{"compound": "tetragonal Li2SrGeSe4", "space_group": "I-42m, No. 121", "method": "HSE06+D3", "computed smallest direct band-gap energy E_g,dir [eV]": 2.13, "computed energy gap including spin-orbit interaction [eV]": 2.12, "ρ_calc [g/cm^3]": 4.49, "energy relative to competing phases [meV/atom]": -44}
{"compound": "(10-2)-oriented monoclinic Zr24P8H surface", "space_group": "P2, No. 3", "method": "r2SCAN+rVV10", "work function [eV]": 3.60}
{"compound": "orthorhombic PtSnTe", "space_group": "Pca2_1, No. 29", "method": "r2SCAN+rVV10", "ρ_calc [g/cm^3]": 10.59, "energy relative to competing phases [meV/atom]": -100, "cohesive energy per atom [eV/atom]": 4.61}
{"compound": "orthorhombic Nb4AlC2", "space_group": "Cmcm, No. 63", "method": "r2SCAN", "shear modulus [GPa]": 114, "elastic modulus [GPa]": 291}
{"compound": "SrCu2GeS4", "space_group": "P3221", "method": "r2SCAN", "clamped-ion permittivity ε_∞ computed with the r2SCAN functional": 6.97}
{"compound": "(11-1)-oriented monoclinic LaCuTeS surface", "space_group": "P2_1/c, No. 14", "method": "r2SCAN", "E_vac − E_VBM [eV]": 4.73}
{"compound": "PrRhIn2", "space_group": "Cmcm", "system": "(130) surface", "method": "r2SCAN", "work function [eV]": 3.82}
{"compound": "orthorhombic copper manganese arsenide", "space_group": "Pnma, No. 62", "system": "Na in an interstitial position (Na_i)", "method": "r2SCAN", "ΔV on adding one Na atom [Å^3]": 29.6, "Δμ_tot of the cell upon incorporation of a single Na atom [Bohr magnetons]": 0.45}
{"compound": "AgGe2Sb3", "space_group": "Cc", "method": "r2SCAN+rVV10", "formation energy [eV/atom]": 0.14}
{"compound": "bixbyite diindium trioxide", "system": "N on the O site (N_O)", "method": "the study of a defect (r2SCAN, along one configuration coordinate)", "Huang–Rhys parameter S of the defect center": 17.1, "acceptor-related photoluminescence bandwidth (room temperature) [eV]": 0.519}
{"compound": "rhombohedral NaCeS2", "space_group": "R-3m, No. 166", "method": "r2SCAN", "shear modulus [GPa]": 26, "elastic modulus [GPa]": 65}
{"compound": "orthorhombic Ti3RuO8", "space_group": "Immm, No. 71", "method": "r2SCAN+rVV10", "ρ_calc [g/cm^3]": 4.94, "energy relative to competing phases [meV/atom]": 44, "cohesive energy per atom [eV/atom]": 6.47}